Simulation summary

DFT-r2SCAN predicts that Al substituting for Ge (site 3 of 3) in Sr2PtCu3Ge4 (C222) (1 in 12) has a ΔE_sub of 0.08 eV.
PET-OMAD-S (machine-learned potential) gives orthorhombic MgZr₃ (Pmmn) a bulk modulus B of 80 GPa.
r²SCAN+rVV10 gives a rhodium atom occupying a cobalt lattice site (Rh_Co) in cubic CoHfRuSc (F-43m) (1/8 substitution) a DOS spin polarization near EF of 23.36 % and a largest atomic spin magnetic moment of 1.087 μB.
DFT-PBEsol predicts that tetragonal PdRhSc₂ (P4/mmm) has a volume of 16.8 A^3/atom.
DFT-HSE06 predicts that Cl substituting for S in Cu2ZnSiS2Te2 (Fmm2) (1 in 8) has a calculated largest energy gap near the Fermi level of 0.676 eV, a calculated energy gap between occupied and unoccupied states of 0.676 eV, a total magnetization of the cell of 1 μB and a largest atomic spin magnetic moment of 0.227 μB.
B3LYP predicts that Sb substituting for S (site 5 of 5) in Cd4Zn2S5Te (P1) (1 in 10) (remark: doubtful) has a calculated largest energy gap near the Fermi level of 0.389 eV, a total magnetization of the cell of 0.999 μB and a largest atomic spin magnetic moment of 0.331 μB.
DFT-PBEsol gives Ir substituting for Co (8-fold site) in Fe2Co3 (I4/mmm) (1 in 15) a cell length a of 2.811 angstrom, a c-axis length of 14.04 angstrom, a mean dopant–neighbour distance over the 8 closest atoms of 2.503 angstrom and a volumetric strain based on volume per atom of 1.831 %.
PBEsol+DMFT gives trigonal InS₆Ti₃ (P-3m1) a largest local d moment surviving at long times in the paramagnet of 0.148 μB and a max. d-shell μ_inst of 1.490 μB.
optPBE-vdW gives orthorhombic CoPt₂ (001) (Cmcm) (film 7.6 angstroms in thickness) (remark: doubtful: it includes the strain energy of another functional's geometry) a surface formation energy of 2.14 J/m².
OFR2 predicts that a titanium atom occupying a chromium lattice site (Ti_Cr) in cubic CrF₆K₂Li (Fm-3m) (1/4 substitution) has a total magnetization of the cell of 10 μB and a largest atomic spin magnetic moment of 2.799 μB.
DFT-r2SCAN predicts that tetragonal Ni₆RhW (100) (I4/mmm) (film 7.3 angstroms in thickness) has a magnetization M of 0.20 μB/atom.
DFT-PBEsol predicts that a silver atom occupying a rhodium lattice site (Ag_Rh) in cubic AlIrRhZn (F-43m) (1/8 substitution) has a DOS near EF (about ±0.4 eV) of 0.266 states/eV per atom.